amorphous InGaZnO4 of low density (5.24 g/cm³), O atom (bonded to 2 In, 1 Ga and 1 Zn; 3.90 Å from the defect) at an O vacancy holding one H (charge -1; as H on metal; the missing O was bonded to 1 In, 1 Ga and 1 Zn; nearest metals Zn at 1.5 Å, Ga at 1.9 Å, In at 2.2 Å, Zn at 2.7 Å and In at 3.1 Å) by r²SCAN (remark: not checked against measurements; a learned potential made the glass; metals trap two of the electrons, and in HSE06 such forms are almost never as stable as charge +1; without the cell's charged background, about 0.2 eV higher per unit of positive charge; with the core hole its sign may differ) => initial-state chemical shift of the O 1s binding energy from its mean in the defect-free film 0.12 eV, O 1s BE shift (initial state only, same atom, defective minus pristine) -0.21 eV